First-principles data

Sc4GeS3 (space group Pnnm) by r2SCAN => density 3.86 g/cm³, energy above competing phases 36 meV/atom, cohesive energy 5.43 eV/atom, states at Fermi level 0.41 per eV per atom
Ni20InSn2B6 (space group Fm-3m), (311) surface, no spin by r2SCAN => work function 4.76 eV
ScSBr (space group Pmmn) by r²SCAN+rVV10 => volume 25.3 Å³/atom
CuBe2GaSe4 (space group I-42m), (110) face by r2SCAN => surface energy 0.48 J/m2
CuAu2O4 (space group I41/a) by r²SCAN+U+rVV10 => shear modulus 54 GPa, Young's modulus 142 GPa
TaO(PO4) (space group Pnma) by r2SCAN => density 4.75 g/cm³, energy above competing phases -181 meV/atom, cohesive energy 6.43 eV/atom
La5Nd3O12 (space group I213), (110) face by r2SCAN => surface energy 0.99 J/m2
CuPS3 (space group P42/mnm), silicon substitutional on phosphorus by the study of a defect (r²SCAN+rVV10, against HSE06's band edges) => defect's formation energy in mid-gap, under the growth that favours it 0.12 eV
Y4Al2O9 (space group P21/c) by r2SCAN => elongation of the equilibrium shape 1.18, flatness of the equilibrium shape 1.14, share of the equilibrium shape on its main form of face 60 %, mean surface energy of the equilibrium shape 1.20 J/m², formation energy of a 5 nm particle -3.554 eV per atom, sphericity of the equilibrium shape 0.86
Ba6Mg19In4 (space group P1) by r2SCAN => bulk modulus 29 GPa
LiAl2SbTe2 (space group Cmc21) by r²SCAN+rVV10 => shear modulus 17 GPa, Young's modulus 44 GPa
ThAsI (space group Pnma) by r²SCAN+rVV10 => density 7.24 g/cm³, energy above competing phases 173 meV/atom, cohesive energy 4.95 eV/atom
Li2CdSnSe4 (space group I-42m), (001) face by r²SCAN+rVV10 (remark: may be polar) => surface energy 1.02 J/m2
CoGeTeO6 (space group P42nm), gap: HSE06, wavelength: 589, thickness: 500 by r²SCAN+U => computed Kane energy of the transition across the least direct gap 0.00 eV
Ca7Ag24AuF48 (space group Cmm2) by r2SCAN (remark: the magnetic order is undecided) => largest atomic moment 0.48 μB, magnetisation 0.06 T
CaCu2Te2 (space group R-3m) by HSE06 => computed band gap 1.19 eV
YOBr (space group Pmmn) by r2SCAN => volume 24.7 Å³/atom
La2BeGeO6 (space group Fm-3m) by HSE06 => computed least direct gap 5.00 eV
Ni2Cr3O12 (space group P21/c) by r2SCAN => magnetic moment 0.00 μB/atom
Cu2BeSiTe4 (space group I-42m) by HSE06 => magnetic moment 0.00 μB/atom
antiperovskite Ba3SnO by r²SCAN+rVV10 => density 5.65 g/cm³, energy above competing phases -69 meV/atom, cohesive energy 4.27 eV/atom, states at Fermi level 0.02 per eV per atom
Cu3Al4AsS6 (space group R3) by HSE06 => computed band gap 3.01 eV
Ni4Mn3ScTi8O24 (space group R3) by r2SCAN => formation energy -2.73 eV/atom
MgP4O11 (space group P-1) by r²SCAN+rVV10 => bulk modulus 34 GPa